{"formula": "La2YScO6", "sg": "P-6m2", "xc": "r²SCAN", "me* [m_e]": 0.56}
{"formula": "K2Sn3Te5", "sg": "C2/m", "case": "(100) surface, 6.8 Å film", "xc": "LDA", "ionization potential (IP) [eV]": 3.7}
{"formula": "Cu2ZnSiSe4", "sg": "Pmn2_1", "xc": "DD-RSH-CAM", "calculated widest gap in the density of states around EF [eV]": 2.134, "calculated energy of the lowest unoccupied state relative to the highest occupied state [eV]": 2.134, "observed": "band gap 2.2 eV (wurtz-stannite, indirect, E parallel to c, extrapolated to 0 K)"}
{"formula": "Ti3NbCo8", "sg": "Cm", "case": "Ta substituting for Ti (next to 12 Co and 4 Ti), 1 in 9", "xc": "r²SCAN", "lattice parameter a [Å]": 8.093, "lattice parameter b [Å]": 4.673, "lattice parameter c [Å]": 8.094, "mean dopant-site bond length (CN = 16) [Å]": 2.773, "relative change in mean atomic volume [%]": 0.286}
{"formula": "CoPdO3", "sg": "R-3", "case": "neutral O interstitial, 40-atom cell", "xc": "HSE06", "remark": "doubtful: a missing or small moment may come from starting with too little spin, or none", "N(E) within ~0.4 eV of EF [states/eV per atom]": 0.448}
{"formula": "Na2PbI4", "sg": "Cmmm", "case": "Ga_{Pb} center, site fraction 1/4", "xc": "r²SCAN", "net μ_spin per cell [μ_B]": 1, "highest spin magnetic moment among all atomic sites [μ_B]": 0.342}
{"formula": "YScN2 (001)", "sg": "I4_1/amd", "case": "film thickness 11.6 Å", "xc": "HISS", "electron affinity (EA) [eV]": 2.4}
{"formula": "NbVO5", "sg": "Pmn2_1", "case": "Hf_{Nb} center, dopant: Hf, 25%", "xc": "MS-B86bl", "net μ_spin per cell [μ_B]": 1, "highest spin magnetic moment among all atomic sites [μ_B]": 0.671}
{"formula": "Al2Si2P3Br3", "sg": "P31m", "xc": "PET-OMAD-S+D3(BJ) (machine-learned potential)", "incompressibility [GPa]": 27}
{"formula": "Zr3TiNb2N6", "sg": "P1", "case": "V_{Zr}^{0} center (site 3 of 3), 24-atom host supercell", "xc": "r²SCAN", "N(E) within ~0.4 eV of EF [states/eV per atom]": 0.285}
{"formula": "ordered Mg0.5Zn0.5O (100)", "sg": "P-4m2", "case": "film thickness 8.1 Å", "xc": "SevenNet-l3i5+D3(BJ) (machine-learned potential)", "γ_surf [J m-2]": 1.4}
{"formula": "Ca2SCl2", "sg": "R-3m", "case": "freestanding sheet, 2-layer stack", "xc": "HSE06+D3", "calculated direct gap Eg,dir [eV]": 5.481}
{"formula": "La3Al4Ge2", "sg": "C2/m", "case": "Zn_{Ge} center, site fraction 1/6", "xc": "HSEsol", "N(E) within ~0.4 eV of EF [states/eV per atom]": 0.360}
{"formula": "NbIr", "sg": "Pmma", "case": "Pt_{Nb} center (site 2 of 2), site fraction 1/12", "xc": "r²SCAN", "lattice parameter a [Å]": 13.72, "lattice parameter b [Å]": 2.843, "lattice parameter c [Å]": 4.837, "mean dopant-site bond length (CN = 12) [Å]": 2.797, "relative change in mean atomic volume [%]": -0.888}
{"formula": "WCoGe2Si2", "sg": "P4/mmm", "case": "neutral Ge vacancy, 24-atom cell, from the pure elements", "xc": "r2SCAN+SOC", "remark": "doubtful: it includes the strain energy of another functional's geometry", "energy of formation [eV]": -1.0}
{"formula": "CaIn2Te4", "sg": "Cccm", "xc": "HSE06", "calculated widest gap in the density of states around EF [eV]": 1.535, "calculated energy of the lowest unoccupied state relative to the highest occupied state [eV]": 1.535}